Relaxed structures from a DFT study of Al on In's site at the In core of the 30° Shockley partial in InP (F-43m)

They can include metastable forms and reference structures, such as a clean host or a free molecule. Learned potentials proposed many of the starting structures, and made any amorphous part.

The defect in the dipole's cell (AlIn287P288, charge +3, net moment 1 μB), relaxed in r2SCAN:
576
Lattice="22.3452 -20.4671 0.9988 21.172 20.4671 -0.9253 0 0 16.707" pbc="T T T"
P 13.006 9.779 -0.399
P 27.512 9.782 -0.252
In 15.431 10.626 -0.282
In 29.911 10.634 -0.344
P 15.461 13.197 -0.27
P 17.895 6.386 -0.223
P 25.142 6.374 -0.184
In 20.312 7.225 -0.185
In 27.537 7.236 -0.239
P 20.284 9.781 -0.209
In 22.696 10.627 -0.201
P 22.698 13.183 -0.171
In 17.89 14.035 -0.187
In 25.104 14.034 -0.202
P 22.817 2.965 -0.094
In 17.971 3.834 -0.147
In 25.212 3.823 -0.111
P 17.958 16.599 -0.106
P 25.127 16.588 -0.125
In 20.388 17.466 -0.077
In 15.863 0.439 0.041
In 22.95 0.414 0.043
P 13.525 -0.483 0.142
In 20.704 -2.986 0.178
In 13.55 -3.036 0.293
In 27.997 -2.988 0.269
P 30.523 -7.246 0.406
P 32.969 -3.771 0.41
In 11.177 -6.567 0.48
In 32.942 -6.369 0.503
P 11.228 -4.054 0.492
P 8.741 -7.295 0.616
In 6.347 -3.014 0.733
In 35.409 -2.964 0.821
P 6.388 -0.451 0.865
In 4.055 0.463 0.98
P 42.928 -0.439 1.07
In 40.539 0.432 1.12
P 35.611 -0.394 1.181
P 4.404 2.997 1.236
In 6.859 3.823 1.302
P 6.919 6.38 1.421
In 35.922 3.934 1.474
P 35.976 6.464 1.547
P 9.972 -0.642 1.629
P 33.475 3.209 1.608
In 9.359 7.188 1.621
P 11.893 2.915 1.719
In 31.146 7.273 1.697
P 31.139 9.813 1.722
In 11.794 10.645 1.672
In 14.304 3.818 1.849
P 14.245 6.376 1.769
P 28.759 6.4 1.842
P 16.652 9.786 1.817
In 26.308 10.631 1.844
In 28.83 3.855 1.899
P 21.526 6.376 1.912
In 16.667 7.224 1.853
In 23.932 7.226 1.905
P 23.903 9.779 1.885
In 19.073 10.627 1.877
P 19.091 13.189 1.904
P 26.304 13.183 1.873
In 21.507 14.041 1.925
P 19.19 2.975 1.964
P 26.448 2.972 1.972
In 21.599 3.822 1.985
P 21.562 16.6 2.009
In 23.977 17.465 1.989
P 24.18 -0.444 2.138
P 31.309 -0.45 2.119
In 12.244 0.404 2.144
In 19.357 0.426 2.146
In 26.563 0.423 2.125
In 33.522 0.729 2.107
In 21.94 -16.616 2.232
P 16.957 -0.427 2.191
P 19.522 -17.481 2.27
P 22.005 -14.061 2.325
In 24.425 -13.213 2.336
In 21.997 -6.391 2.344
P 21.932 -3.837 2.272
In 17.106 -2.98 2.302
In 24.341 -2.996 2.287
In 17.215 -13.171 2.384
P 24.444 -10.653 2.371
P 17.204 -10.627 2.419
In 19.616 -9.784 2.371
In 26.866 -9.816 2.421
P 26.857 -7.252 2.394
P 19.585 -7.233 2.357
In 14.754 -6.401 2.444
P 14.712 -3.847 2.407
P 29.238 -3.843 2.383
In 31.656 -2.995 2.442
In 29.276 -6.414 2.474
In 9.962 -3.105 2.473
P 31.725 -10.7 2.569
In 12.374 -9.811 2.561
P 12.358 -7.268 2.604
P 34.163 -7.239 2.613
In 7.535 -6.443 2.713
In 36.596 -6.42 2.811
P 7.559 -3.893 2.771
In 7.818 0.422 2.799
P 36.657 -3.847 2.884
In 39.107 -3.018 2.988
P 2.96 -0.442 3.085
In 0.575 0.435 3.131
P 39.344 -0.46 3.194
In 36.986 0.426 3.246
P 8.132 2.921 3.375
P 37.082 2.987 3.52
In 10.592 3.713 3.747
P 10.583 6.299 3.732
In 34.78 7.295 3.653
In 32.339 4.015 3.783
P 32.353 6.527 3.8
In 13 7.197 3.84
P 13.006 9.775 3.779
In 29.929 10.648 3.826
In 27.547 7.247 3.934
P 27.526 9.795 3.923
In 15.43 10.623 3.897
P 15.457 13.193 3.91
P 15.53 2.967 3.975
P 30.022 2.987 3.993
In 17.955 3.817 4.035
P 17.888 6.375 3.955
P 25.153 6.38 3.992
In 20.305 7.222 3.993
P 20.285 9.781 3.968
In 22.698 10.633 3.976
P 22.712 13.193 4.006
In 17.884 14.03 3.994
In 25.123 14.051 3.975
P 22.83 2.971 4.079
In 25.226 3.829 4.055
P 17.944 16.593 4.08
P 25.186 16.612 4.052
In 20.37 17.458 4.106
P 27.743 -0.46 4.243
P 20.595 -0.435 4.225
In 15.666 0.423 4.241
In 22.985 0.421 4.221
In 30.097 0.431 4.203
P 23.124 -17.477 4.317
In 25.551 -16.618 4.33
In 18.324 -16.607 4.361
P 25.626 -14.061 4.428
In 20.807 -13.201 4.418
P 23.208 -7.244 4.439
In 18.383 -6.388 4.449
P 25.566 -3.851 4.394
P 18.324 -3.836 4.384
In 20.724 -2.987 4.356
In 27.978 -3.01 4.445
P 13.226 -0.437 4.369
P 18.392 -14.054 4.457
In 28.053 -13.221 4.5
P 28.087 -10.657 4.52
P 20.814 -10.645 4.457
In 16.008 -9.785 4.519
In 23.23 -9.801 4.456
P 15.979 -7.239 4.515
In 25.626 -6.411 4.471
In 13.478 -2.986 4.474
P 13.606 -10.641 4.615
In 30.514 -9.821 4.636
P 30.526 -7.241 4.579
P 32.981 -3.764 4.571
In 11.114 -6.356 4.666
In 32.945 -6.362 4.674
P 11.059 -3.768 4.684
P 8.738 -7.268 4.79
In 6.433 -3.006 4.902
In 35.44 -3.015 4.975
P 6.724 -0.446 4.992
In 4.279 0.422 5.127
P 35.783 -0.467 5.336
P 42.875 -0.448 5.264
In 40.502 0.437 5.318
In 33.554 0.683 5.31
P 4.437 2.976 5.404
In 6.88 3.806 5.46
In 35.973 3.934 5.636
P 6.929 6.37 5.584
P 35.985 6.465 5.724
P 33.566 3.145 5.841
In 9.362 7.189 5.79
In 11.793 10.648 5.847
P 11.843 2.881 5.927
In 31.136 7.308 5.907
P 31.135 9.841 5.915
In 14.276 3.788 6.039
P 14.231 6.354 5.951
P 28.76 6.401 6.02
In 16.657 7.212 6.031
P 16.648 9.777 5.996
In 26.308 10.626 6.019
P 19.197 2.976 6.136
In 28.799 3.854 6.064
P 21.528 6.376 6.086
In 23.934 7.224 6.078
P 23.903 9.777 6.061
In 19.07 10.623 6.054
P 19.091 13.185 6.081
P 26.299 13.176 6.054
In 21.509 14.04 6.099
In 23.981 17.475 6.149
P 26.425 2.968 6.159
In 21.605 3.823 6.156
P 21.567 16.601 6.18
P 16.976 -0.435 6.289
P 24.175 -0.446 6.335
P 31.46 -0.401 6.267
In 19.369 0.427 6.283
In 26.559 0.419 6.323
P 19.503 -17.476 6.44
In 21.925 -16.612 6.408
P 22 -14.057 6.501
In 24.418 -13.203 6.514
P 24.444 -10.645 6.547
P 19.586 -7.231 6.542
In 21.998 -6.393 6.525
P 14.713 -3.853 6.534
P 21.932 -3.837 6.459
In 17.106 -2.985 6.458
In 24.34 -2.999 6.468
In 17.223 -13.169 6.559
P 17.208 -10.624 6.603
In 19.62 -9.783 6.552
In 26.868 -9.809 6.6
P 26.863 -7.245 6.57
In 14.762 -6.403 6.601
In 29.285 -6.405 6.647
P 29.256 -3.832 6.551
In 31.673 -2.958 6.595
In 12.106 0.398 6.565
P 31.726 -10.699 6.742
In 12.377 -9.809 6.694
P 12.362 -7.268 6.694
P 34.16 -7.236 6.787
In 7.531 -6.46 6.902
In 9.928 -3.104 6.914
In 36.596 -6.428 6.995
P 7.53 -3.913 6.992
P 36.653 -3.855 7.075
In 39.098 -3.013 7.173
P 2.985 -0.43 7.182
In 7.677 0.438 7.225
In 0.591 0.435 7.263
P 39.304 -0.451 7.398
In 36.951 0.48 7.446
P 8.088 2.957 7.576
P 9.931 -0.632 7.739
P 37.102 3.017 7.714
In 34.776 7.315 7.821
In 10.56 3.734 7.943
P 10.574 6.314 7.91
In 32.345 3.943 7.959
P 32.37 6.472 7.971
In 12.996 7.203 8.016
P 13.005 9.779 7.954
In 29.911 10.639 8.019
P 15.562 2.974 8.149
P 17.896 6.387 8.131
In 27.54 7.235 8.112
P 20.285 9.781 8.146
P 27.514 9.782 8.102
In 15.432 10.624 8.076
P 15.46 13.195 8.093
P 30.008 3.005 8.166
In 17.974 3.835 8.207
In 25.208 3.824 8.24
P 25.144 6.374 8.171
In 20.313 7.225 8.169
In 22.697 10.627 8.152
P 22.699 13.183 8.184
In 17.888 14.036 8.171
In 25.106 14.033 8.152
P 25.128 16.587 8.23
In 30.179 0.469 8.322
P 22.814 2.965 8.261
P 17.953 16.602 8.258
In 20.384 17.467 8.282
P 27.819 -0.451 8.406
P 20.549 -0.431 8.409
In 15.863 0.441 8.395
In 22.951 0.415 8.404
P 23.124 -17.477 8.486
In 25.556 -16.621 8.49
In 20.707 -2.982 8.533
P 13.525 -0.481 8.496
In 18.349 -16.601 8.55
P 25.627 -14.064 8.595
P 18.398 -14.049 8.636
In 20.812 -13.197 8.598
P 20.821 -10.642 8.635
In 23.237 -9.798 8.636
P 23.218 -7.241 8.617
In 18.369 -6.382 8.628
In 25.634 -6.404 8.647
P 18.301 -3.828 8.563
P 25.581 -3.843 8.569
In 13.551 -3.034 8.647
In 27.996 -3.007 8.613
In 28.058 -13.234 8.668
P 28.087 -10.666 8.695
In 15.994 -9.778 8.695
P 15.96 -7.228 8.696
P 32.964 -3.767 8.742
P 13.58 -10.61 8.791
In 30.513 -9.827 8.812
P 30.523 -7.246 8.756
In 11.179 -6.564 8.835
In 32.94 -6.367 8.849
P 11.229 -4.051 8.846
P 8.742 -7.29 8.974
In 6.349 -3.016 9.087
In 35.413 -3.024 9.154
P 6.388 -0.452 9.221
In 4.055 0.462 9.337
P 42.917 -0.437 9.436
P 35.704 -0.451 9.502
In 40.527 0.434 9.493
P 4.402 2.996 9.589
In 6.858 3.824 9.655
In 35.981 3.945 9.825
P 6.919 6.381 9.775
P 35.981 6.471 9.891
P 9.973 -0.642 9.983
In 33.548 0.675 9.97
In 9.358 7.189 9.974
In 11.792 10.647 10.024
P 11.894 2.916 10.073
P 33.562 3.157 10.08
P 14.245 6.377 10.122
In 31.149 7.283 10.076
P 31.14 9.821 10.092
In 14.304 3.819 10.203
P 28.764 6.401 10.197
In 16.667 7.225 10.208
P 16.652 9.787 10.175
P 23.905 9.779 10.24
In 19.073 10.628 10.231
In 26.309 10.63 10.199
P 26.306 13.182 10.227
P 19.192 2.976 10.319
P 26.427 2.965 10.335
In 21.602 3.823 10.342
In 28.795 3.857 10.253
P 21.527 6.376 10.266
In 23.933 7.225 10.259
P 19.09 13.189 10.26
In 21.507 14.041 10.279
In 23.977 17.465 10.343
P 21.562 16.6 10.364
P 16.956 -0.426 10.546
P 24.197 -0.444 10.493
P 31.389 -0.44 10.48
In 12.243 0.405 10.498
In 19.356 0.427 10.502
In 26.588 0.417 10.476
P 19.51 -17.478 10.632
In 21.934 -16.616 10.589
P 21.936 -3.835 10.626
In 24.345 -2.997 10.64
P 22.003 -14.061 10.68
In 17.223 -13.167 10.734
In 24.424 -13.213 10.69
P 24.445 -10.653 10.726
In 19.62 -9.782 10.724
P 19.588 -7.231 10.711
P 26.86 -7.25 10.748
In 22 -6.39 10.697
P 29.248 -3.84 10.732
In 17.107 -2.978 10.656
P 17.208 -10.624 10.771
In 26.867 -9.815 10.775
In 14.756 -6.398 10.798
In 29.281 -6.414 10.826
P 14.713 -3.845 10.762
In 9.963 -3.105 10.828
In 31.672 -3.007 10.79
P 31.724 -10.699 10.922
In 12.378 -9.808 10.915
P 12.36 -7.265 10.959
P 34.158 -7.235 10.964
In 7.537 -6.445 11.072
P 7.561 -3.894 11.127
In 36.591 -6.419 11.173
In 7.82 0.423 11.152
P 36.639 -3.84 11.255
In 39.09 -3.013 11.346
P 2.957 -0.442 11.441
In 0.571 0.435 11.491
P 39.283 -0.446 11.562
In 36.936 0.493 11.621
P 8.133 2.922 11.728
P 37.076 3.029 11.917
In 34.785 7.286 12.004
In 10.593 3.715 12.1
P 10.584 6.3 12.085
P 13.005 9.778 12.132
In 32.328 3.954 12.212
P 32.37 6.473 12.158
In 13 7.2 12.193
In 29.932 10.642 12.197
P 15.53 2.967 12.329
P 17.888 6.374 12.309
P 25.154 6.379 12.347
In 20.305 7.222 12.347
In 27.547 7.247 12.289
P 20.285 9.78 12.321
P 27.526 9.795 12.279
In 15.428 10.628 12.254
In 22.698 10.632 12.329
P 15.453 13.2 12.271
In 17.882 14.035 12.347
In 25.123 14.051 12.328
P 22.833 2.97 12.439
P 29.998 3 12.353
In 17.954 3.816 12.389
In 25.229 3.829 12.425
P 22.713 13.192 12.358
P 17.938 16.6 12.433
P 25.188 16.611 12.404
In 30.14 0.468 12.546
In 20.366 17.459 12.459
P 27.79 -0.458 12.592
P 20.598 -0.436 12.576
In 15.664 0.423 12.595
In 22.989 0.421 12.57
P 23.123 -17.477 12.672
In 18.335 -16.597 12.736
In 25.551 -16.618 12.683
P 18.324 -3.838 12.737
P 25.574 -3.846 12.747
In 20.725 -2.988 12.709
P 13.225 -0.438 12.723
P 25.624 -14.061 12.783
P 18.391 -14.046 12.815
In 20.809 -13.197 12.774
P 20.815 -10.641 12.812
In 23.232 -9.798 12.81
P 23.211 -7.24 12.793
In 18.382 -6.39 12.803
In 25.63 -6.408 12.825
In 13.477 -2.988 12.828
In 27.99 -3.013 12.796
In 28.052 -13.222 12.854
P 28.085 -10.658 12.875
In 16.007 -9.789 12.872
P 15.978 -7.243 12.869
P 30.522 -7.243 12.936
P 32.965 -3.771 12.934
P 13.604 -10.65 12.968
In 30.513 -9.823 12.991
In 11.115 -6.359 13.022
In 32.943 -6.372 13.031
P 11.059 -3.771 13.039
P 8.739 -7.274 13.152
In 6.434 -3.005 13.255
In 35.407 -2.997 13.34
P 6.728 -0.445 13.345
In 4.283 0.422 13.478
P 42.855 -0.445 13.617
P 35.661 -0.413 13.685
In 40.477 0.439 13.676
P 4.44 2.976 13.755
In 6.883 3.807 13.812
P 6.93 6.37 13.937
In 35.946 3.949 14.045
P 35.975 6.473 14.089
In 9.363 7.19 14.143
In 11.794 10.649 14.202
In 33.526 0.725 14.278
P 11.843 2.881 14.28
P 14.231 6.354 14.303
In 31.155 7.258 14.278
P 16.648 9.776 14.347
P 31.143 9.8 14.274
P 33.498 3.216 14.387
In 14.275 3.788 14.392
P 21.527 6.375 14.439
P 28.758 6.405 14.374
In 16.656 7.212 14.383
In 23.932 7.224 14.432
P 23.901 9.777 14.414
In 19.07 10.623 14.406
In 26.305 10.625 14.373
P 19.092 13.185 14.431
P 26.298 13.175 14.408
P 19.196 2.974 14.49
P 26.448 2.971 14.523
In 21.603 3.822 14.512
In 28.823 3.864 14.462
In 21.509 14.04 14.451
P 21.569 16.6 14.528
In 23.983 17.474 14.5
P 16.975 -0.438 14.641
In 19.368 0.425 14.634
P 24.185 -0.443 14.68
P 31.375 -0.443 14.67
In 26.571 0.422 14.666
P 19.51 -17.477 14.805
In 21.931 -16.611 14.765
P 21.934 -3.836 14.811
In 17.104 -2.988 14.812
In 24.344 -2.996 14.822
P 21.999 -14.056 14.856
In 17.22 -13.169 14.919
In 24.418 -13.203 14.868
P 24.443 -10.645 14.902
In 19.617 -9.784 14.907
P 19.585 -7.232 14.896
P 26.859 -7.246 14.926
In 21.997 -6.392 14.879
P 14.712 -3.858 14.887
P 29.246 -3.838 14.914
In 12.106 0.398 14.919
P 17.204 -10.625 14.959
In 26.866 -9.811 14.955
P 12.361 -7.279 15.048
In 14.759 -6.41 14.956
In 29.28 -6.412 15.007
In 31.67 -3.009 14.982
P 31.727 -10.698 15.096
In 12.375 -9.822 15.051
P 34.16 -7.234 15.145
In 7.529 -6.457 15.256
P 7.529 -3.911 15.346
In 9.927 -3.105 15.268
In 36.588 -6.405 15.351
P 36.633 -3.825 15.437
In 39.088 -3.01 15.527
P 2.987 -0.43 15.53
In 0.594 0.435 15.607
In 7.679 0.439 15.578
P 39.266 -0.447 15.752
In 36.908 0.481 15.838
P 8.089 2.958 15.93
P 9.931 -0.633 16.092
P 37.101 3.018 16.088
In 34.739 7.276 16.193
In 10.561 3.734 16.297
P 10.575 6.314 16.264
P 32.355 6.326 16.334
Al 32.332 3.953 16.378
In 12.997 7.202 16.369
P 15.559 2.972 16.502
P 30.137 3.068 16.523
In 30.156 0.516 16.721
P 23.132 -17.478 16.838
In 25.562 -16.62 16.843
P 20.548 -0.433 16.758
P 27.804 -0.428 16.764
In 18.346 -16.599 16.909
P 25.629 -14.063 16.948
P 18.298 -3.834 16.916
P 25.584 -3.836 16.924
P 18.396 -14.048 16.994
In 20.81 -13.196 16.954
In 28.06 -13.234 17.021
P 28.088 -10.667 17.049
P 20.82 -10.642 16.989
In 23.236 -9.796 16.99
P 23.218 -7.238 16.971
In 18.362 -6.39 16.981
In 25.635 -6.398 17.002
P 13.563 -10.642 17.148
In 15.978 -9.796 17.052
P 15.953 -7.242 17.05
In 30.514 -9.827 17.167
